We ran RPBE on GaSb (F-43m) (under a constant hydrostatic tension of 2 GPa, in shear on (111) along [11-2], other stresses relaxed, stress and strain counted from the hydrostatic state) and found that its true stress in shear at 21% strain is 3.15 GPa, its true stress in shear at 24.5% strain is 3.37 GPa, its true stress in shear at 28% strain is 3.51 GPa, its true stress in shear at 31.5% strain is 3.57 GPa, its true stress in shear at 35% strain is 3.58 GPa and its true stress in shear at 38.5% strain is 3.55 GPa.